Calculated properties

compound, case, method, remark, result
"perovskite BaTiO₃:Y,F (1 Y_Ti + 1 F_O per 8 f.u.)", "lowest-energy configuration found, zero stress, space group P1, pseudocubic axes with a ≤ b ≤ c", LDA, not checked against measurements; includes local shifts around the defects, mean polar displacement of Ti along a 0.099 Å; mean polar displacement of Ti along b 0.040 Å; mean polar displacement of Ti along c 0.060 Å
rutile TiO2 with 2 P for Ti and 2 N for O in 8 formula units, "lowest arrangement found, stress-free, space group C2, the ideal rutile cell's axes a ≤ b", PBEsol, not checked against measurements; the rutile cell is partly reconstructed; undoped rutile TiO2 comes out much too soft; includes local shifts around the defects, mean polar displacement of Ti along a 0.137 Å; mean polar displacement of Ti along b 0.137 Å; mean polar displacement of Ti along c 0.000 Å; ionic polarization from formal charges 65.4 μC/cm²
coherent rutile TiO₂/GeO₂ multilayer with periodic (001) stacking, "alternating 3 and 1 cation planes, zero stress, space group Amm2, ideal rutile axes with a ≤ b", PBEsol, not checked against measurements; undoped rutile TiO2 comes out much too soft, mean polar displacement of Ti along a 0.078 Å; mean polar displacement of Ti along b 0.078 Å; mean polar displacement of Ti along c 0.000 Å
anatase-type TiO₂ with Ti-site co-doping by 2 In and 1 W per 8 formula units, "space group P1, fully optimized lattice, most stable atomic arrangement found, axes referred to ideal anatase with a ≤ b", r²SCAN+rVV10, not checked against measurements; includes local shifts around the defects, mean polar displacement of Ti along a 0.024 Å; mean polar displacement of Ti along b 0.016 Å; mean polar displacement of Ti along c 0.012 Å
rutile-phase TiO₂ with 1 substitutional Hf on the Ti sublattice per 8-formula-unit supercell, "(101) film coherently strained to MoO₂, space group P1, axes of the ideal rutile cell", LDA, not checked against measurements; for one orientation of the dopants; undoped rutile TiO2 comes out much too soft; includes local shifts around the defects, mean polar displacement of Ti along a 0.017 Å; mean polar displacement of Ti along b 0.022 Å; mean polar displacement of Ti along c 0.005 Å
perovskite-phase SrTiO₃, "(111) film clamped to the lattice of SrMoO3, space group P1, pseudocubic axes a ≤ b ≤ c", LDA, not checked against measurements; functionals give different space groups; omits the quantum motion that keeps real SrTiO3 non-polar, mean polar displacement of Ti along a 0.055 Å; mean polar displacement of Ti along b 0.035 Å; mean polar displacement of Ti along c 0.051 Å
anatase-type TiO₂ with Ti-site co-doping by 2 Sc and 1 Mo per 8 formula units, "lowest-energy configuration found, zero stress, space group Cm, ideal anatase axes with a ≤ b", r²SCAN+rVV10, not checked against measurements; includes local shifts around the defects, mean polar displacement of Ti along a 0.000 Å; mean polar displacement of Ti along b 0.019 Å; mean polar displacement of Ti along c 0.014 Å
(111)-stacked superlattice of perovskite-structured SrTiO₃ and LaScO₃, "2 cation planes alternating with 2, at zero stress, P1 space group, pseudo-cubic axes ordered a ≤ b ≤ c", PBEsol, not checked against measurements; omits the quantum motion that keeps real SrTiO3 non-polar, mean polar displacement of Ti along a 0.037 Å; mean polar displacement of Ti along b 0.059 Å; mean polar displacement of Ti along c 0.013 Å
perovskite-phase PbTiO₃, "(001)-oriented film under +1% biaxial strain, Amm2 phase, pseudocubic axes with a ≤ b", r²SCAN+rVV10, not checked against measurements, mean polar displacement of Ti along a 0.200 Å; mean polar displacement of Ti along b 0.200 Å; mean polar displacement of Ti along c 0.000 Å
perovskite-phase CaTiO₃, "(111) film clamped to the lattice of SrRuO3, space group Pc, pseudocubic axes a ≤ b ≤ c", PBEsol, not checked against measurements, mean polar displacement of Ti along a 0.049 Å; mean polar displacement of Ti along b 0.049 Å; mean polar displacement of Ti along c 0.099 Å
Hf-alloyed SrTiO₃ perovskite with 1 Hf on the Ti sublattice per 4 formula units, "epitaxial (001) film, +2% in-plane biaxial strain, P1 symmetry, axes apc ≤ bpc", LDA, not checked against measurements; for one orientation of the dopants; omits the quantum motion that keeps real SrTiO3 non-polar; includes local shifts around the defects, mean polar displacement of Ti along a 0.104 Å; mean polar displacement of Ti along b 0.104 Å; mean polar displacement of Ti along c 0.031 Å
perovskite-phase BaTiO₃, "biaxially strained (110) film, ε = +2%, Cm structure, pseudocubic axes apc ≤ bpc", LDA, not checked against measurements, mean polar displacement of Ti along a 0.094 Å; mean polar displacement of Ti along b 0.094 Å; mean polar displacement of Ti along c 0.136 Å
"perovskite SrTiO₃:La,Al (1 La_Sr + 1 Al_Ti per 4 f.u.)", "lowest arrangement found, (111) film at 0% biaxial strain, space group P1, pseudocubic axes a ≤ b ≤ c", r²SCAN+rVV10, not checked against measurements; functionals disagree on how polar it is; for one orientation of the dopants; omits the quantum motion that keeps real SrTiO3 non-polar; includes local shifts around the defects, mean polar displacement of Ti along a 0.001 Å; mean polar displacement of Ti along b 0.003 Å; mean polar displacement of Ti along c 0.006 Å; ionic polarization from formal charges 0.7 μC/cm²
rutile TiO2 with 2 Sc for Ti and 1 W for Ti in 8 formula units, "lowest arrangement found, stress-free, space group Imm2, the ideal rutile cell's axes a ≤ b", LDA, not checked against measurements; undoped rutile TiO2 comes out much too soft; includes local shifts around the defects, mean polar displacement of Ti along a 0.014 Å; mean polar displacement of Ti along b 0.014 Å; mean polar displacement of Ti along c 0.000 Å
(111)-stacked superlattice of perovskite-structured SrTiO₃ and SrZrO₃, "2 and 2 cation planes in turn, stress-free, space group Pc, pseudocubic axes a ≤ b ≤ c", LDA, not checked against measurements; omits the quantum motion that keeps real SrTiO3 non-polar, mean polar displacement of Ti along a 0.017 Å; mean polar displacement of Ti along b 0.006 Å; mean polar displacement of Ti along c 0.006 Å; ionic polarization from formal charges 0.4 μC/cm²
rutile-phase TiO₂ with 1 substitutional Si on the Ti sublattice per 16-formula-unit supercell, "stress-free, space group Fmm2, the ideal rutile cell's axes a ≤ b", PBEsol, not checked against measurements; functionals disagree on whether it's polar; undoped rutile TiO2 comes out much too soft; includes local shifts around the defects, mean polar displacement of Ti along a 0.000 Å; mean polar displacement of Ti along b 0.000 Å; mean polar displacement of Ti along c 0.013 Å
rutile TiO2 with 1 Zn for Ti and 1 O vacancy in 16 formula units, "lowest arrangement found, stress-free, space group Cm, the ideal rutile cell's axes a ≤ b", LDA, not checked against measurements; undoped rutile TiO2 comes out much too soft; includes local shifts around the defects, mean polar displacement of Ti along a 0.021 Å; mean polar displacement of Ti along b 0.021 Å; mean polar displacement of Ti along c 0.040 Å
Ba-alloyed SrTiO₃ perovskite with 3 Ba on the Sr sublattice per 4 formula units, "lowest arrangement found, (001) film at -1% biaxial strain, space group P4mm, pseudocubic axes a ≤ b", LDA, not checked against measurements; functionals give different space groups; for one orientation of the dopants; omits the quantum motion that keeps real SrTiO3 non-polar; includes local shifts around the defects, mean polar displacement of Ti along a 0.000 Å; mean polar displacement of Ti along b 0.000 Å; mean polar displacement of Ti along c 0.118 Å
anatase cell of 16 TiO₂ units with gallium replacing 1 of the titanium atoms and 1 Li in the interstices, "space group C2, fully optimized lattice, most stable atomic arrangement found, axes referred to ideal anatase with a ≤ b", r²SCAN+rVV10, not checked against measurements; includes local shifts around the defects, mean polar displacement of Ti along a 0.003 Å; mean polar displacement of Ti along b 0.003 Å; mean polar displacement of Ti along c 0.000 Å; ionic polarization from formal charges 0.4 μC/cm²
perovskite-phase CaTiO₃, "(001) film at +2% biaxial strain, space group Pmn21, pseudocubic axes a ≤ b", PBEsol, not checked against measurements, mean polar displacement of Ti along a 0.100 Å; mean polar displacement of Ti along b 0.100 Å; mean polar displacement of Ti along c 0.000 Å
"perovskite SrTiO₃:Y,Al (3 Y_Sr + 3 Al_Ti per 8 f.u.)", "one special quasirandom structure, stress-free, space group P1, pseudo-cubic axes ordered a ≤ b ≤ c", r²SCAN+rVV10, not checked against measurements; omits the quantum motion that keeps real SrTiO3 non-polar; includes local shifts around the defects, mean polar displacement of Ti along a 0.004 Å; mean polar displacement of Ti along b 0.031 Å; mean polar displacement of Ti along c 0.027 Å
rutile-phase TiO₂ containing 1 Sc in place of Ti and 1 F in place of O per 16 formula units, "stress-free Cm structure, most stable atomic arrangement found, ideal rutile cell setting (a ≤ b)", PBEsol, not checked against measurements; functionals disagree on how polar it is; undoped rutile TiO2 comes out much too soft; includes local shifts around the defects, mean polar displacement of Ti along a 0.006 Å; mean polar displacement of Ti along b 0.006 Å; mean polar displacement of Ti along c 0.044 Å
Ruddlesden-Popper Sr2TiO4 with 1 K for Sr and 1 Ta for Ti in 4 formula units, "lowest arrangement found, stress-free, space group Pmm2, the ideal Ruddlesden-Popper cell's axes a ≤ b", PBEsol, not checked against measurements; includes local shifts around the defects, mean polar displacement of Ti along a 0.000 Å; mean polar displacement of Ti along b 0.000 Å; mean polar displacement of Ti along c 0.031 Å
perovskite-phase SrTiO₃, "(110) film clamped to the lattice of BaSnO3, space group Cc, pseudocubic axes a ≤ b", PBEsol, not checked against measurements; omits the quantum motion that keeps real SrTiO3 non-polar, mean polar displacement of Ti along a 0.135 Å; mean polar displacement of Ti along b 0.135 Å; mean polar displacement of Ti along c 0.200 Å